RPBE ΔSCF on r2SCAN+rVV10 geometries run on clean (110) surface of NiAl, surface Ni atom (bonded to 6 Al and 4 Ni, and to C of the adsorbate; 0.1 Å below the adsorbate-free surface's top heavy atom; one of 2 alike) beside intact adsorbed CH3, coverage 1.08 per nm² (remark: its lab check passed, but had no case like this) finished: BE(Ni 2p3/2) relative to the Fermi edge with single-line experimental calibration = 852.56 eV, Ni 2p3/2 chemical shift referenced to the substrate's own Ni 2p3/2 line = -0.31 eV
RPBE ΔSCF on r2SCAN+rVV10 geometries run on bare NiSi(010), in the setting Pnma, whose b is the shortest axis, surface Ni atom (bonded to H and 4 Si, and to Si of the adsorbate; 0.2 Å above the adsorbate-free surface's top heavy atom) beside intact adsorbed SiH4, coverage 0.89 per nm² (remark: its lab check passed, but had no case like this; the thin slab distorts; the surface is metastable, as it has a lower form; its calibration, in a metal, may not carry over; at best metastable, as a reacted form is lower) finished: BE(Ni 2p3/2) relative to the Fermi edge with single-line experimental calibration = 853.36 eV